Simulation summary

When the (011) surface of Ac3SnS2 [Pmma] is calculated with DFT-r2SCAN, the surface energy is 0.70 J/m2.